First-principles data

[r2SCAN] Nb₂CuCS₂ (space group P3m1), -0.5% biaxial strain in the (11-20) plane: density of states within about 0.2 eV of the Fermi energy = 0.244 states/eV per atom, strain energy = 0.751 meV/atom, half-trace of the in-plane stress tensor (compression negative) = -1.645 GPa
[LDA] ScTa₃Zr₂ (space group P6̄2m): density of states within about 0.2 eV of the Fermi energy = 1.345 states/eV per atom
[LDA] Ni₆InSb (space group P6̄m2): density of states within about 0.2 eV of the Fermi energy = 0.683 states/eV per atom
[PBEsol] Hf2RhCu3 (space group P4mm): density of states within about 0.2 eV of the Fermi energy = 0.503 states/eV per atom
[SOGGA] Mg2WCu3 (space group P4/mmm), on the lattice of Mg2WRh3: density of states within about 0.2 eV of the Fermi energy = 0.410 states/eV per atom
[HSE06] Sc₂SiTe (space group R3m): density of states within about 0.2 eV of the Fermi energy = 0.141 states/eV per atom
[rev-vdW-DF2] HfSnSe₂Te₂ (space group C2/m), +2% biaxial strain in the (100) plane: density of states within about 0.2 eV of the Fermi energy = 0.486 states/eV per atom, strain energy = 2.614 meV/atom, half-trace of the in-plane stress tensor (compression negative) = 0.881 GPa
[r2SCAN+SOC] MgVGe (space group P4/nmm), at 6 GPa: density of states within about 0.2 eV of the Fermi energy = 0.495 states/eV per atom
[SCAN] A15 Mo₃Ir, at 5 GPa: density of states within about 0.2 eV of the Fermi energy = 0.952 states/eV per atom
[rev-vdW-DF2] D0a NbNi₃, +1.6% biaxial strain in the (010) plane: density of states within about 0.2 eV of the Fermi energy = 0.668 states/eV per atom, strain energy = 7.778 meV/atom, half-trace of the in-plane stress tensor (compression negative) = 6.279 GPa
[r2SCAN+rVV10] YMoSn (space group P4/nmm): density of states within about 0.2 eV of the Fermi energy = 0.962 states/eV per atom
[r2SCAN] NbV₂Au₃ (space group P4/mmm) (remark: doubtful: the average over energy may be far from the value at the Fermi level itself, and can even change the other way): density of states within about 0.2 eV of the Fermi energy = 1.002 states/eV per atom
[SCAN+rVV10] HfSiCSn (space group P3m1): density of states within about 0.2 eV of the Fermi energy = 0.538 states/eV per atom, mean Fermi velocity ⟨vF⟩ = 2.905 10⁵ m/s
[MS2] Sc2RuIn (space group P4/mmm), at 4.5 GPa: density of states within about 0.2 eV of the Fermi energy = 0.343 states/eV per atom, mean Fermi velocity ⟨vF⟩ = 5.743 10⁵ m/s
[SCAN+rVV10] BaLaSi₂Ge₂ (space group P3̄m1), on the lattice of BaLaAl2Ge2: density of states within about 0.2 eV of the Fermi energy = 0.504 states/eV per atom
[HSE06] Ba₂Ir₂CoRhB₄ (space group C222): density of states within about 0.2 eV of the Fermi energy = 0.143 states/eV per atom
[PBEsol] AuIn₂ (space group C2/c): density of states within about 0.2 eV of the Fermi energy = 0.367 states/eV per atom, direction-averaged Drude plasma frequency = 7.090 eV, direction-averaged ρλ = 10.87 10⁻¹⁶ Ω m²
[SCAN] Hf₂Zr₂Al₃ (space group P6/mmm): density of states within about 0.2 eV of the Fermi energy = 0.473 states/eV per atom
[HSE06] HfV3CN3 (space group Amm2): density of states within about 0.2 eV of the Fermi energy = 0.343 states/eV per atom
[HISS] LaPt (space group Cmcm): density of states within about 0.2 eV of the Fermi energy = 0.576 states/eV per atom, mean Fermi velocity ⟨vF⟩ = 6.570 10⁵ m/s
[PBEsol] molybdenum diarsenide (space group C2/m): density of states within about 0.2 eV of the Fermi energy = 0.347 states/eV per atom, VRH shear modulus G = 95.30 GPa, isotropic Young's modulus in the Voigt–Reuss–Hill (VRH) scheme = 237.5 GPa, Hill-averaged Poisson ratio = 0.246, longitudinal wave speed cL in a polycrystal = 5.878 km/s, vt (polycrystal) = 3.411 km/s
[rev-vdW-DF2] SrHgSn (space group P6₃mc), +2% uniaxial strain along [0001], other dimensions held: density of states within about 0.2 eV of the Fermi energy = 0.201 states/eV per atom
[HSE06] B19 MoRh (space group Pmma), -1.2% uniaxial strain along [010]: density of states within about 0.2 eV of the Fermi energy = 0.605 states/eV per atom, mean Fermi velocity ⟨vF⟩ = 6.402 10⁵ m/s, strain energy = 3.520 meV/atom, σ_uniaxial (tensile > 0) = -6.363 GPa
[LDA] Nb₂Ru₃In (space group P4/mmm): density of states within about 0.2 eV of the Fermi energy = 0.850 states/eV per atom
[r2SCAN+SOC] Sb₃S₂ (space group R3̄m): density of states within about 0.2 eV of the Fermi energy = 0.547 states/eV per atom
[r2SCAN] Sc₂FeCuCo₄C₂ (space group I4/mmm), at 2 GPa: density of states within about 0.2 eV of the Fermi energy = 0.562 states/eV per atom
[LDA] VPt (space group Pm3̄m): density of states within about 0.2 eV of the Fermi energy = 1.969 states/eV per atom, mean Fermi velocity ⟨vF⟩ = 2.958 10⁵ m/s, spin polarization near the Fermi level = 32.91 %, highest spin magnetic moment among all atomic sites = 1.223 μ_B
[HISS+SOC] Be₂Au (space group Fd3̄m): density of states within about 0.2 eV of the Fermi energy = 0.106 states/eV per atom
[SCAN] VSb2 (space group I4/mcm), on the lattice of FeSb2: density of states within about 0.2 eV of the Fermi energy = 0.737 states/eV per atom
[r2SCAN] VNb₂W₃ (space group P4/mmm): density of states within about 0.2 eV of the Fermi energy = 0.720 states/eV per atom
[PBEsol] RePt₈ (space group I4/mmm): density of states within about 0.2 eV of the Fermi energy = 1.249 states/eV per atom, VRH shear modulus G = 94.10 GPa, isotropic Young's modulus in the Voigt–Reuss–Hill (VRH) scheme = 255.4 GPa, C11 = 413.5 GPa, C12 = 223.0 GPa, C13 = 251.9 GPa
[r2SCAN+D3(BJ)] HfVSnS₆ (space group R3): density of states within about 0.2 eV of the Fermi energy = 0.375 states/eV per atom